First-principles data

| Compound | Space group | Functional | Atomic volume [Å^3/atom] |
|---|---|---|---|
| Sr<sub>2</sub>La<sub>6</sub>O<sub>9</sub> | R-3m | DFT-r2SCAN | 19 |
| MnNiAl<sub>2</sub> | I4/mmm | DFT-r2SCAN | 13 |
| LiSc2Zr3Pt4AuPb2Sn3 | I-4m2 | r²SCAN+rVV10 | 21 |
| RbTaW2Se6 | P-62m | r²SCAN+rVV10 | 26 |